Simulation summary

formula & space group & method & V/N [Å³/atom] \\
\hline
Ga$_2$Sc$_3$In$_2$N$_7$ & I4mm, No. 107 & PBEsol & 11.2 \\